DFT results

## amorphous InGaZnO₄ cooled from the melt at 270 K/ps, Zn atom (bonded to 6 O at 1.96 to 2.44 Å), defect-free, quenched sample 7
DFT (r2SCAN) results
remark: such values missed their lab check; a learned potential made the glass
C_Q(⁶⁷Zn): -19.1 MHz
ηQ: 0.21

## three-pulse thermal ALD process for WSi₂ with WOCl₄ first, SiH₄ second and H₂ third on Si-terminated tetragonal WSi₂(112), doses: 10 Pa for 2 s then 100 Pa for 10 s then 100 Pa for 10 s, with 5 s purges
a mean-field microkinetic model on rev-vdW-DF2 (worse than guessing on published processes) results
remark: this model missed its lab check; some by-products' volatility is assumed; saturation is unsure, as dense layers rebuild the surface; no growth of WSi2, with solid SiO2 favoured; that may be false, as this functional puts deposition too far uphill
net per-cycle Si growth at 400 °C: 0.00 atoms/nm²
net per-cycle W growth at 400 °C: 0.00 atoms/nm²

## bare anatase TiO2(101), ordered monolayer of the phosphonic acid C4H11O3P (R-PO(OH)2 → RPO3H* + H*, R = butyl, H* on a surface anion), 2.58 molecules per nm², 1 per cell
rev-vdW-DF2 results
remark: this kind of calculation missed its lab check
monolayer thickness (top atom of the uncoated surface to top atom of the molecules, excluding H): 3.7 angstrom

## AB-type thermal ALD of NiSi on Ni/Si-terminated NiSi(111) (A = Ni(iPr-dad)2, B = Si₂H₆), doses: 10 Pa for 2 s then 100 Pa for 10 s, with 5 s purges, iPr-dad: 1,4-diisopropyl-1,4-diazabutadiene
a mean-field microkinetic model on r2SCAN+rVV10//rev-vdW-DF2 (worse than guessing on published processes) results
remark: this model missed its lab check; growth from the precursor alone may be false; the model has no sink for the precursor's carbon, so any that stays limits growth; no growth of NiSi, with solid SiC favoured; that may be false, as this functional puts deposition too far uphill; not yet steady
net per-cycle Ni growth at 400 °C: 0.00 atoms/nm²
net per-cycle Si growth at 400 °C: 0.00 atoms/nm²